With rev-vdW-DF2, we obtain for atomic Cl adsorbed on Si-terminated IrSi(011) (axes b < a < c) precovered with 5.1 F per nm² (1.57 nm² cell) a minimum adsorbate–surface Cl–Ir distance of 2.45 Å. With rev-vdW-DF2, we obtain for adsorbed SiCl(CH3)3 on the bare (110) facet of IrO2 (undissociated, 0.83 molecules/nm²) (remark: the thin slab distorts; at best metastable, as a reacted form is lower in r2SCAN+rVV10) a shortest Cl-Ir bond length between adsorbate and surface of 2.43 Å.